Calculated properties

Q: What does HSE06 + spin-orbit coupling give for the InSb₀.₈₁₂₅As₀.₁₈₇₅/Al₀.₁₂₅In₀.₈₇₅Sb heterojunction, (001) orientation, at the in-plane lattice constant of InSb (remark: a layer has next to no gap)?
A: The electron barrier from the first layer into the second layer is 0.355 eV, the hole barrier from the first layer into the second layer is 0.009 eV, the theoretical band gap Eg of the first layer is -0.130 eV and the theoretical band gap Eg of the second layer is 0.234 eV.